DFT results

YAG (yttrium aluminium garnet), potassium atom occupying an aluminum lattice site (K_Al), Wyckoff 16a site, 6-fold coordinated by O, mean neighbour distance 1.92 Å by DFT-HSE06 (remark: this charge state isn't settled) → nearest-neighbor K-O distance (charge state -2) 2.36 angstrom, Δr(K) from the lattice site, q = -2 0.00 angstrom